DFT results

Task: estimate the PBEsol, Reuss's bound at 300 K result for Pb7Rh3 (space group Im-3m, no. 229).
Answer: Reuss bulk modulus at 300 K by PBEsol 81.8 GPa

Task: estimate the r²SCAN result for Al4RuMoLi2 (space group Cmmm, no. 65).
Answer: net magnetic moment 0.0 μB per atom

Q: What does r²SCAN give for CaP (space group P-62m)?
A: The formation energy is -1.3 eV per atom.

Task: estimate the r²SCAN+D4 result for AgNO3·H2O (space group C2, no. 5) (remark: or more).
Answer: electron mass in the heaviest direction 50 mₑ and hole mass in the heaviest direction 50 mₑ

Task: estimate the PBE result for Nb2TaO3 (space group P4/mmm, no. 123) (compare: mixture).
Answer: volume in PBE 12.65 Å³ per atom and formation energy in PBE -1.999 eV per atom

Q: What does r²SCAN+rVV10 give for NaGeBrF2 (space group P2_1/m, no. 11)?
A: The Fröhlich coupling α of the electrons is 4.96, the binding of the electrons' large polaron is 153.2 meV, the Fröhlich coupling α of the holes is 5.48, the binding of the holes' large polaron is 169.4 meV, the mean energy of the longitudinal polar phonons is 28 meV and the static permittivity behind the polarons is 10.2.

Task: estimate the r²SCAN+rVV10 result for ZrGeTe4 (space group Cmc2_1, no. 36).
Answer: density 6.23 g/cm³, energy above competing phases -25 meV/atom and cohesive energy 3.94 eV/atom

Q: What does r²SCAN give for CaC (space group C2/m, no. 12)?
A: The net magnetic moment is 0.0 μB per atom.

Task: estimate the r²SCAN result for Dy2O2Te (space group I4/mmm, no. 139).
Answer: density 8.44 g/cm³ and energy above competing phases -125 meV/atom

Task: estimate the r²SCAN+rVV10 result for MgBa2H6 (space group P-3m1, no. 164).
Answer: change of the mean refractive index with pressure 11.29 10⁻³ per GPa, largest stress-optic coefficient 3.5 per TPa, largest acousto-optic figure of merit for longitudinal sound 3.89 10⁻¹⁵ s³/kg and largest Brillouin figure n⁷p²/ρv 175.2 10⁻⁹ m² s/kg

Task: estimate the r²SCAN result for HgLi2Na5 (space group P4/mmm, no. 123).
Answer: density 2.33 g/cm³, energy above competing phases 32 meV/atom, cohesive energy 1.22 eV/atom and states at Fermi level 0.38 per eV per atom

Task: estimate the HSE06 result for TaSrO3F (space group Cmc2_1, no. 36).
Answer: computed band gap 5.5 eV

Task: estimate the r²SCAN, of the electrons alone, at long wavelengths result for pyrochlore Nb2Hg2O7.
Answer: refractive index 2.628 and birefringence 0.000

Task: estimate the r²SCAN result for InNaO (space group Cmcm, no. 63).
Answer: least plasma energy over polarisations 1.26 eV, share of sunlight that a flat surface absorbs 65 %, transmittance of daylight through a film 200 nm thick 10 % and ratio of the second-greatest to the greatest of the three principal plasma energies 0.35

Q: What does r²SCAN give for PaY2BH4 (space group R3m, no. 160)?
A: The bulk modulus is 93 GPa.

Q: What does r²SCAN, averaged at 300 K give for ordered In0.5Ga0.5Br (space group Pmma, no. 51)?
A: The mean hole mass is 0.37 mₑ.